Ga2TeSe, sheet by SCAN (remark: doubtful) -> EA 3.61 eV
AlInN2 (space group Pmn2_1), neutral native In interstitial, 32-atom simulation cell by PBE -> largest host-atom relaxation distance 1.339 angstrom
WTa5C6 (010) surface (space group Cmmm), film thickness 13.4 Å by PBE -> surface energy σ 1.45 J m⁻²
SnGeO4 (010) surface (space group P2_12_12), film thickness 10.2 Å by PBE+D3(BJ) -> IP 7.25 eV
Au2Ti (110) surface (space group I4/mmm), film thickness 9.7 Å by MACE-MPA-0 (machine-learned potential) -> surface energy σ 1.09 J m⁻²
delafossite PdCoO2 (space group R-3m) by PBEsol (remark: doubtful) -> N(E) within ~0.2 eV of E_F 0.265 states/eV per atom
Pb3SnTe4 (space group P4/mmm) by PBE -> heat of formation -0.38 eV per atom
GaB3P4 (space group P-43m), neutral Ga vacancy, 32-atom cell by PBE -> average outward movement of the atoms coordinating the defect site -0.197 angstrom, largest host-atom relaxation distance 0.197 angstrom
Li2HCl (11-20) surface (space group R-3m), film thickness 11.6 Å by HSE06@PBE -> IP 6.14 eV
Ir7Sc4Si6 (space group Im-3m), neutral interstitial He atom, relative to the pure elements, supercell of 34 atoms by PBEsol -> formation enthalpy 2.56 eV
Zr2NbCN2 (space group Imm2), (010) surface, 4.5 Å film by r2SCAN -> ⟨d_NN⟩ 2.169 angstrom, slab thickness between the outermost nuclei 2.327 angstrom, shortest interatomic distance 2.085 angstrom
GaAlN2 (space group P3m1) by PBE+D3(BJ) -> calculated widest gap in the density of states around E_F 2.981 eV, calculated energy gap between occupied and unoccupied states 2.981 eV